First-principles data

According to PBEsol, the band of the antisymmetric C-H stretch of CH3 bonded to Mo (one mode per cell) at the reacting site after the step O-MoCl4* + AlMe3 → O-MoMeCl3* + AlMe2Cl (earlier: MoCl5 binds at O-H and loses Cl as HCl) on hydroxylated α-cristobalite SiO2(101) (single silanols, 4.9 OH/nm²) (1.6 nm² per periodic cell) (remark: such values missed their lab check in r2SCAN+rVV10; the product may have lower forms) has a harmonic frequency of 3084 1/cm.